Calculated properties

Compound  Symmetry  Case  Functional  Calculated band gap [eV]
thallium hexachlorostannate  Fm-3m  -1.5% biaxial strain parallel to (001)  PBEsol  2.2